## bare (110) face of RuAl, O atom (bonded to 2 Al and 2 Ru of the surface; one of 2 alike) of reacted O2 (split into 2 × O (on Al and Ru)), surface coverage 1.00 nm⁻²
PBEsol ΔSCF on r²SCAN+rVV10 geometries results
remark: its lab check passed, but had no case like this; other products may be lower
O 1s core-level binding energy relative to EF (calibrated against one experimental peak): 529.95 eV

## the aqueous cleavage of the Si-O bond of SiF3-OPO(OH)2 (a cluster model of phosphosilicate glass) by HF2⁻, 3 further explicit waters, etchant at 1 mol/L, associative path
ωB97M-V/SMD//B3LYP-D4 results
remark: this method missed its lab check
Gibbs free energy change for forming the third intermediate (adduct) from the isolated reactants at 25 °C: -84.8 kJ/mol
G_rel of TS4 (Si-O scission, H transfer, T = 25 °C, isolated reactants as zero): -55.6 kJ/mol
Gibbs free energy change from the separated reactants to the fourth intermediate (an adduct) at 25 °C: -76.0 kJ/mol
Gibbs energy of the fifth transition state relative to the separated reactants (Si-F forms and H transfer, 25 °C): -54.1 kJ/mol
ΔG(INT5, adduct) at 25 °C relative to separated reactants: -108.0 kJ/mol
free energy of the sixth transition state (Si-O bond breaking) relative to the isolated reactants at 25 °C: -79.8 kJ/mol

## rutile SnO2 (101)[010] symmetric tilt grain boundary
DFT-r2SCAN results
remark: not checked against measurements
specific grain boundary energy: 0.132 J/m^2
interfacial excess volume per unit area: -0.03 Å

## a-Al2O3 slab with 7.2 surface OH per nm², reaction O-[C4H12NSi]* + MoF6 → O-MoF5* + [C4H12NSi]F at a full inhibitor layer of bis(dimethylamino)dimethylsilane (bound by SiMe2(NMe2)2 + H* → SiC4H12N* + C2H7N; 1.8 per nm²), less one molecule per cell,, simulation cell cross-section 1.11 nm²
r²SCAN+rVV10 results
remark: not checked against measurements; one patch of a glass that a learned potential made; other bonds change too; the slab has a lower form
ΔE_rxn (separated reactants → adsorbed products): -1.49 eV
overall reaction energy, separated reactants to separated products: -0.65 eV

## isolated neutral Lu–Pt atom pair, lowest state found, referenced to the free atoms
scalar-relativistic Hartree-Fock results
remark: not checked against measurements
two-body interaction energy at 0.45 Å separation: 7342.1 eV
two-body interaction energy at 0.5 Å separation: 5159.2 eV
two-body interaction energy at 0.6 Å separation: 2606.9 eV
two-body interaction energy at 0.7 Å separation: 1411.2 eV
two-body interaction energy at 0.8 Å separation: 799.8 eV
two-body interaction energy at 0.9 Å separation: 466.0 eV

## amorphous In-Ga-Zn oxide (In:Ga:Zn = 3:1:1), O atom (bonded to 1 In and 3 Zn; 3.80 Å from the defect) at an O vacancy holding one H (charge +1; as H on metal; the missing O was bonded to 2 In and 1 Zn; nearest metals In at 1.8 Å, Zn at 1.9 Å, In at 2.1 Å, In at 3.3 Å and Zn at 3.4 Å)
DFT-r2SCAN results
remark: such values missed their lab check; a learned potential made the glass; includes a lasting rearrangement of the glass; the sign means little, as η is near 1
C_Q(¹⁷O): 2.59 MHz
electric field gradient asymmetry parameter: 0.96

## amorphous In-Ga-Zn oxide (In:Ga:Zn = 1:1:2), interstitial H (charge 0; as H on metal; nearest metals Zn at 1.8 Å, Ga at 2.7 Å, Zn at 2.9 Å, In at 2.9 Å and In at 3.2 Å)
HSE06 on r²SCAN geometries results
remark: not checked against measurements; a learned potential made the glass; the structure isn't a minimum in HSE06; this form is never the stable one in HSE06
root-mean-square width of the entire electron spin resonance spectrum arising from indium, gallium and hydrogen hyperfine interactions: 20.7 mT
RMS field spread σB of the whole In, Ga and H EPR hyperfine pattern about its center of gravity (largest single-nucleus contribution excluded): 4.9 mT
spin participation ratio (as a fraction of a cell of about 160 atoms): 0.027

## hydroxylated m-ZrO2(001) (7.5 bridging OH nm⁻²), reaction O-HfCl3* + H2O → O-HfCl2(OH)* + HCl (co-reactant's ligand exchange; following O-H* + HfCl4 → O-HfCl3* + HCl; the grafted Hf is bonded to two O and one OH of the surface), periodic surface cell, 1.07 nm²
rev-vdW-DF2//r²SCAN+rVV10 results
remark: not checked against measurements
adsorption energy before reaction (negative if bound): -1.11 eV